| formula | symmetry | case | functional | remark | result |
|---|---|---|---|---|---|
| gaseous Fe(CO)4(NMe3) | - | name: tetracarbonyl(trimethylamine)iron | B2GP-PLYP-D3(BJ)//ωB97X-D3(BJ) | not checked against measurements; the double hybrid and the other functionals disagree | vertical ionisation energy (VIE) 8.52 eV; adiabatic ionization energy (AIE) 7.96 eV |
| o-HfO2 | Pca21 | Y-on-Hf substitution, charge +1, spin 1, about C1 symmetry, nucleus: O with 2 Hf at 2.11 to 2.14 Å, 1 O at 2.32 Å and 1 Y at 2.37 Å, 4.39 Å from the atom with the most spin | HSE06 | a lower, rearranged state exists; the defect's images may have set the spin's place; the electron may be partly the host's own | site-projected net spin of p character (PAW sphere) 0.487 electrons |
| sphalerite (ZnS) | - | Ru-on-Zn substitution | HSE06 | less sure for a partly filled d or f shell; the host's gap may be too narrow | transition level ε(1+/2+) measured from the VBM 0.51 eV; transition level ε(1+/2+) measured down from the CBM 2.87 eV; transition level ε(0/1+) measured from the VBM 1.31 eV; transition level ε(0/1+) measured down from the CBM 2.07 eV; transition level ε(1−/0) measured from the VBM 2.15 eV; transition level ε(1−/0) measured down from the CBM 1.22 eV |
| cubic SrTiO3 | Pm-3m | interstitial Ag, with the pure elements as reservoirs | r2SCAN with HSE06 band edges | a lower state may be missing; not checked against measurements | formation energy (EF = Eg/2) 4.81 eV; preferred defect charge q with the electron chemical potential at mid-gap 2 e |
| reaction CoCl2* → CoCl* + Cl* on Si-terminated CoSi2(111) precovered with 9.0 Cl per nm² | - | simulation cell of 1.12 nm² in the surface plane | harmonic transition-state theory on rev-vdW-DF2 | this method missed its lab check on clean surfaces' barriers; the surface itself rearranges; the layer rearranges into a higher form than its reference, and a lower one may exist; an adsorbed state may be short-lived; the saddle has no imaginary mode on a rigid slab; may include a further rebuilding of the surface; the saddle is mainly another motion than the bond's breaking | log10 of the forward rate constant in s⁻¹ at 200 °C 6.0; log10 of the forward rate constant in s⁻¹ at 300 °C 7.1; log10 of the forward rate constant in s⁻¹ at 400 °C 7.9 |
| amorphous Ga-Zn mixed oxide with a molar Ga-to-Zn ratio of 5:1 | - | Ga atom (bonded to 4 O; to 5 O without the defect; 3.18 Å from the defect) at an O vacancy holding two H (charge +2; as one H on metal and a hydroxyl; the missing O was bonded to 3 Ga; nearest metals Ga at 1.6 Å, Ga at 2.6 Å, Ga at 3.0 Å, Ga at 3.3 Å and Ga at 3.3 Å) | r2SCAN | not checked against measurements; a learned potential made the glass; without the cell's charged background, about 0.2 eV higher per unit of positive charge; with the core hole its sign may differ | Ga 1s XPS binding energy shift (initial-state approximation) referenced to the mean of all Ga sites in the defect-free film 0.25 eV; Ga 1s BE shift (initial state only, same atom, defective minus pristine) 0.03 eV |
| α-quartz SiO2(10-10) surface with 7.6 vicinal Si-OH groups per nm² | - | etch step (*O)3Si(OH) + H2O(g) + H2O(g) → (*O)2Si(OH)2 + *OH + H2O(g) (H2O breaking the Si-O back bond, with a second H2O as the proton's relay), periodic slab with a lateral area of 1.31 nm² | r2SCAN+rVV10 | - | slab HOMO energy vs. vacuum before the reaction step -8.50 eV; lowest unoccupied level of the slab relative to the vacuum level before reaction -2.06 eV; position of the slab's highest occupied electronic level after the step and loss of any gaseous product (vacuum level set to zero) -7.97 eV; position of the slab's lowest empty electronic level after the step and loss of any gaseous product (vacuum level set to zero) -1.70 eV |
| antimony adatom on graphene | - | - | r2SCAN+rVV10 | - | dTS(ad–C), shortest, lowest-barrier hop 3.69 Å; height above the topmost atom of the clean surface at the saddle point of the lowest-barrier hop 3.62 Å; Bader partial charge at the lowest-barrier hop's transition state 0.02 e; unsigned Hirshfeld spin moment of the adatom in the transition state for the easiest hop 2.86 μB |
| amorphous In-Zn mixed oxide with a molar In-to-Zn ratio of 1:5 | - | Zn atom (bonded to 4 O at 1.95 to 2.01 Å), undefected host, quenched structure no. 3 | r2SCAN with semicore states | such values missed their lab check; a learned potential made the glass | C_Q(⁶⁷Zn) 20.5 MHz |
| alpha-Al2O3 | R-3c | Ta on Al's site, neutral, 2 unpaired electrons, averaged over directions | HSE06 (partly with r2SCAN force constants) + T-matrix and Boltzmann transport | the same calculation in r2SCAN missed its lab check; leaves out scattering by the defect's spin or reorientation; may not be converged in the phonon mesh; the force constants are rough | phonon thermal conductivity at 300 K and a defect density of 1 × 10¹⁷ cm⁻³ 37.3 W m-1 K-1; lattice thermal conductivity at 300 K for a defect concentration of 1 × 10¹⁸ cm⁻³ 36.9 W m-1 K-1; lattice thermal conductivity κl (300 K, 1e19 defects/cm³) 34.0 W m-1 K-1; κL at 300 K with 1 × 10²⁰ defects/cm³ 23.8 W m-1 K-1; κL at 300 K with 1 × 10²¹ defects/cm³ 9.90 W m-1 K-1 |
| the reaction Rh(CH2CHCHCH2)(Cp)* → Rh(CH2CHCHCH)(Cp)* + H* on Rh(111) precovered with 10.2 O per nm² | - | 1.57 nm² cell | rev-vdW-DF2 | this method missed its lab check on clean surfaces' barriers; any barrier to entering the layer is left out | energy of the activated complex relative to the reactant in the gas phase -0.13 eV |
| polar orthorhombic (Pca21) ZrO2 with Y on 6.25% of the cation sites and W on 3.12% of the cation sites | - | stress-free, one quasi-random Zr29Y2WO64 cell, uniform polarization reversal with the polar and spacer layers swapping roles | r2SCAN | not checked against measurements | polarization switching barrier 30.4 meV per formula unit; total energy change on polarization reversal with the dopant configuration frozen 0.7 meV per formula unit; c-axis spontaneous polarization, half the polarization change on switching 50.5 μC/cm² |
| bare (010) face of beta-Ga2O3 | - | N atom (in C4H12N2Si; bonded to 2 C and Si) of reacted SiH(NMe2)3 (split into C4H12N2Si (on Ga and O), H (on Ga) and C2H6N (on Ga)), θ = 0.73 nm⁻² | HSE06 ΔSCF on r2SCAN+rVV10 geometries | not checked against measurements; the surface is metastable, as it has a lower form; other products may be lower | N 1s XPS chemical shift vs. gas-phase SiH[N(CH3)2]3 (N bonded to 2 C and Si) 0.81 eV |
| AlHF adsorbate on the Al/Ru-terminated RuAl(110) facet | - | - | optB88-vdW//rev-vdW-DF2 | the same calculation in rev-vdW-DF2 missed its lab check | ΔEf vs. Al(s) and HF(g) -3.62 eV |
| clean monoclinic ZrO2(-111) surface | - | band of the Hf-O stretch of O bonded to Hf and two Zr (mixed with the skeletal bend at Zr bonded to seven O; one mode per cell) at the reacting site before the step HfCl3* → HfCl2* + Cl* (earlier: HfCl4 dissociates at its bond to Cl), lateral cell size 1.3 nm² | r2SCAN+rVV10 | not checked against measurements | IR intensity per cell with the field normal to the surface 110 km/mol |
| w-AlN | - | Zr–Zr defect pair (Zr_Al–Zr_Al), charge -1, spin 1/2, about Cs symmetry, nucleus: Al with 4 N at 1.80 to 1.92 Å, 3.2 Å from the atom with the most spin, mean of 2 alike | r2SCAN on HSE06 geometries | the isotropic part lacks core polarization | ²⁷Al Fermi contact coupling A_iso 23.8 MHz; axial part b of the aluminum-27 hyperfine interaction (A∥ = A_iso + 2b) 1.49 MHz |
| surface dissociation step HCHO* + * → CH2* + O* on Hf/N-terminated HfN(100) | - | - | rev-vdW-DF2 | this method missed its lab check | activation barrier relative to the adsorbed reactant 0.99 eV; energy of the activated complex relative to the reactant in the gas phase -1.37 eV |
| a single Ga adatom on monolayer MoTe2 | - | - | r2SCAN+rVV10 | this method missed its lab check on barriers | minimum activation energy for surface diffusion by hopping 0.253 eV |
| amorphous indium gallium zinc oxide (In:Ga:Zn = 1:1:4 in atomic ratio) with interstitial hydrogen | - | 156-atom model no. 5, EF = E_CBM, chemical potential from ½H2 | HISS | a learned potential made the glass; the activation energy is too high, to judge by measurements | sum of the lowest formation energy and the long-range migration barrier, charge +1 0.77 eV |
| gas-phase dissociative ionization e⁻ + Sc(NHMe)3 → Sc(NHMe)2 + NHMe⁺ (rearranged) + 2 e⁻ | - | - | PBE0-D3(BJ)//ωB97X-D3(BJ) | not checked against measurements | thermochemical reaction threshold ΔE(0 K) 9.94 eV |
| clean Si(001)-(2×1) under +1.5% biaxial strain | - | reaction C (second layer) + Si (top layer) → C (top layer) + Si (second layer) (direct exchange between the top two layers; the two bonded atoms swap places directly, with no adatom or vacancy to help), 2.44 nm² slab cell | RPBE//r2SCAN+rVV10 | not checked against measurements; the reference surface relaxed to a lower form | activation energy (largest minimum-to-saddle rise) 1.63 eV; ΔE‡_rev, largest rise from a minimum to a saddle 2.09 eV |
| the reaction CH3CH(CH3)NCHCHNC(CH3)CH3* + O* → CH3CH(CH3)NCHCNC(CH3)CH3* + OH* on Ni(111) | - | - | rev-vdW-DF2 | - | r(C···H) of the scissile bond in the transition structure 1.45 Å; H···O distance in the TS geometry (bond making) 1.27 Å; modulus of the imaginary harmonic frequency of the transition structure on a rigid slab 1558 cm-1; net adsorbate charge at the transition state from Bader analysis -1.22 e; zero-point energy correction to the forward activation energy -0.17 eV |
| an α-In2Se3-type monolayer of Al2Se2Te (Se-Al-Te-Al-Se from the bottom) | - | relaxed from a polar start, fourfold metal below and sixfold above | r2SCAN+rVV10 | not checked against measurements; another form is lower than the polar one | valence band edge Ev at the zone centre relative to the vacuum above the top surface -5.741 eV; energy of the conduction band bottom at M with the top-side vacuum level set to zero -4.954 eV |
| amorphous In-Ga oxide (In:Ga = 1:5) | - | H atom (neighbours Ga at 1.66 Å (which has 4 O), Ga at 1.99 Å (4 O); nearest O at 2.37 and 2.43 Å) at an O vacancy holding one H (charge 0; as H on metal; the missing O was bonded to 4 Ga; nearest metals Ga at 1.9 Å, Ga at 2.1 Å, Ga at 2.5 Å, Ga at 2.5 Å and Ga at 2.6 Å) | r2SCAN | a learned potential made the glass; it may ionize in a larger cell; this form is never the stable one in HSE06 | s-orbital spin population in the atom's PAW sphere 0.025 electrons |